intermetallic PtNi4 in I4/m, tetragonal was studied in TPSS, where its magnetic moment equals 0.59 μB per atom.

Sr2MnZnO2S2 in P3m1, trigonal was studied in DFT (PBEsol), where its magnetic moment equals 0.62 μB per atom.

intermetallic LaCoPt in Imma, orthorhombic was studied in DFT (r2SCAN), where its magnetic moment equals 0.43 μB per atom.

Within optB88-vdW, MnWO4 in P2/c (remark: not the ground state) is found to have a magnetic moment of 0.83 μB per atom.

the barium chromium nickel arsenide BaCrNiAs2 in I-4m2, tetragonal was studied in DFT (r2SCAN) (remark: doubtful), where its magnetic moment equals 0.40 μB per atom.

Within DFT (PBEsol), intermetallic NbCu2 in Fd-3m, cubic (remark: doubtful) is found to have a magnetic moment of 0.24 μB per atom.

Within DFT (r2SCAN), intermetallic MnCoFe2Al8 in P4/mmm, tetragonal (1/1 superlattice) is found to have a magnetic moment of 0.25 μB per atom.

Within DFT (PBEsol), intermetallic Fe2CoPt in P-6m2, hexagonal is found to have a magnetic moment of 1.85 μB per atom.